First-principles data

aqueous [La(HO2)2(H2O)5]⁺ (distorted tricapped trigonal prismatic, singlet, ligand bound by 2 O and 2 OH, protonated at coordinated O ×2; ligand, in any protonation state: peroxide) was studied in B3LYP-D4/C-PCM with no outer waters, where its shortest La–O(ligand) bond length equals 2.426 Å, its longest bond length from La to the ligand's O equals 2.467 Å, its shortest bond length from La to the ligand's OH equals 2.630 Å, its longest bond length from La to the ligand's OH equals 2.684 Å, its minimum La–O(H2O) bond distance equals 2.660 Å and its longest La–O(H2O) bond equals 2.760 Å.